Si(100)-(2×1), with one H on each dimer atom, band of the bend of CH bonded to two C and Ru (the 5th highest in wavenumber of 5 such; one mode per cell) at the reacting site after the step Si-H* + Ru(EtCp)(dmpd) → Si-Ru(EtCp)* + Hdmpd (dmpd = 2,4-dimethylpentadienyl), 1.2 nm² cell by rev-vdW-DF2 (remark: the product may have lower forms) -> ω$_{harm}$ 780 1/cm
OH-terminated α-cristobalite SiO$_{2}$(101) with 4.9 single Si-OH groups per nm², band of the bend of OH bonded to Si (mixed with the Si-O stretch of OH bonded to Si; motion of the slab's own bonds; 2 modes per cell) at the reacting site before the step O-H* + SiMe3Cl → O-SiMe2Cl* + CH4, supercell cross-section 1.6 nm² by rev-vdW-DF2 (remark: such values missed their lab check in r2SCAN+rVV10) -> intensity-weighted harmonic frequency ΣI_iω_i/ΣI_i 977 1/cm
bare Mo(110), band of the Ta-Cl stretch of Cl bonded to Mo and Ta (mixed with the symmetric Mo-Cl stretch of Cl bonded to three Mo; one mode per cell) at the reacting site after the step TaCl5 → TaCl4* + Cl*, 1.1 nm² cell by PBEsol (remark: such values missed their lab check in r2SCAN+rVV10; the product may have lower forms) -> ω$_{harm}$ 301 1/cm
monoclinic ZrO$_{2}$, C$_{\mathrm{O}}$-Si$_{\mathrm{Zr}}$ associate, charge -2, at a 4-fold site of O, C1 symmetry, local vibrational mode: the highest of 2, shared by the defect's Si and C by PBEsol at r²SCAN's lattice (remark: its lab check passed, but had no case like this; the structure may be metastable in r2SCAN) -> harmonic vibrational wavenumber 845 1/cm
amorphous InGaZnO$_{4}$ surface with 6.9 OH groups per nm², band of the O-H stretch of hydrogen-bonded OH bonded to Ga and Hf (one mode per cell) at the reacting site after the step O-HfCl3* + H2O → O-HfCl2(OH)* + HCl (earlier: HfCl4 binds at O-H and loses Cl as HCl), supercell cross-section 1.2 nm² by PBEsol (remark: such values missed their lab check in r2SCAN+rVV10; one small patch, and a learned potential made the glass; other bonds also changed, which the equation doesn't show; the product may have lower forms) -> ω$_{harm}$ 3200 1/cm
clean Rh(111) surface, band of the antisymmetric deformation of CH3 bonded to Si (mixed with the umbrella of CH3 bonded to N; 6 modes per cell) at the reacting site after the step SiMe3(NMe2) → SiMe3* + NMe2*, supercell cross-section 1.0 nm² by rev-vdW-DF2 (remark: such values missed their lab check in r2SCAN+rVV10; the product may have lower forms) -> intensity-weighted harmonic frequency ΣI_iω_i/ΣI_i 1384 1/cm
bare Ru(0001), gain peak (mostly the antisymmetric deformation of CH3 bonded to C; the lower in wavenumber of 2 such) in the infrared difference spectrum (after less before, reacting groups only, field normal to the surface, 20 cm-1 line width) of the step SiH3(NiPr2) → SiH3* + NiPr2*, 1.0 nm² cell by r²SCAN+rVV10 (remark: such values missed their lab check in r2SCAN+rVV10; the product may have lower forms) -> ω$_{harm}$ 1423 1/cm
hydroxylated monoclinic HfO$_{2}$($\bar{1}$11) slab carrying 2.3 bridging and 2.3 terminal OH groups per square nanometer, band of the umbrella of CH3 bonded to In (2 modes per cell) at the reacting site after the step O-H* + InMe3 → O-InMe2* + CH4, supercell cross-section 1.3 nm² by rev-vdW-DF2 (remark: such values missed their lab check in r2SCAN+rVV10; the product may have lower forms) -> intensity-weighted harmonic frequency ΣI_iω_i/ΣI_i 1153 1/cm
gallium arsenide GaAs, Si$_{\mathrm{As}}$-V$_{\mathrm{As}}$ associate, charge +2, Cs symmetry, local vibrational mode: the highest of 3, mainly a stretch of Ga-Si by HSE06 at r²SCAN's lattice -> vibrational wavenumber in the harmonic approximation using a cell with 64 sites and a single k point 427 1/cm
α-Al$_{2}$O$_{3}$(0001) (hydroxylated, bridging OH: 15.3 nm⁻²), band of the Al-O stretch of OH bonded to two Al (3 modes per cell) at the reacting site after the step O-H* + HfCl4 → O-HfCl3* + HCl, supercell cross-section 1.4 nm² by rev-vdW-DF2 (remark: such values missed their lab check in r2SCAN+rVV10; the product may have lower forms; less sure, as it couples to atoms that were held) -> intensity-weighted harmonic frequency ΣI_iω_i/ΣI_i 683 1/cm
CuAu-I ordered InGaAs2 (P-4m2), vacancy of Ga next to interstitial H, In and Ga in alternate (001) planes (the real alloy is mostly random), charge -2, Cs symmetry, local vibrational mode: the 3rd highest of 3, a bend or wag of H across its bond to As by r²SCAN (remark: less sure, as it changed much with one k-point) -> harmonic vibrational wavenumber 500 1/cm, harmonic frequency with the defect's H replaced by D 360 1/cm
gallium nitride GaN, P$_{\mathrm{N}}$-N$_{\mathrm{i}}$ associate, charge 0, Cs symmetry, local vibrational mode: the 3rd highest of 4, shared by the defect's N and P, in a phonon gap by HSE06 at r²SCAN's lattice (remark: its lab check passed, but had no case like this) -> harmonic vibrational wavenumber 392 1/cm
alpha-quartz GeO$_{2}$, P$_{\mathrm{Ge}}$ center, charge +1, C2 symmetry, local vibrational mode: the 3rd highest of 9 by RPBE at r²SCAN's lattice (remark: its lab check passed, but had no case like this) -> harmonic vibrational wavenumber 1016 1/cm
4H-SiC (P63mc), C on Si's site next to Si on C's site, 4H polytype, charge +1, Cs symmetry, local vibrational mode: the highest of 5 by r²SCAN (remark: may lie within the host's longitudinal optical band) -> harmonic vibrational wavenumber 984 1/cm, vibrational wavenumber in the harmonic approximation using a cell with 96 sites and a single k point 959 1/cm, harmonic LVM frequency ω with ³⁰Si instead of ²⁸Si as the defect Si atom 981 1/cm
(0001) surface of β-Si$_{3}$N$_{4}$ bearing 6.0 NH$_{2}$ and 6.0 NH per square nanometer, band of the symmetric N-H stretch of weakly hydrogen-bonded NH2 bonded to Hf and Si (one mode per cell) at the reacting site before the step N-HfCl2(NH2)* + NH3 → N-HfCl(NH2)2* + HCl (earlier: HfCl4 binds at N-H and loses Cl as HCl, then NH3 replaces the grafted group's Cl with NH2, releasing HCl), supercell cross-section 1.5 nm² by PBEsol (remark: such values missed their lab check in r2SCAN+rVV10) -> ω$_{harm}$ 3380 1/cm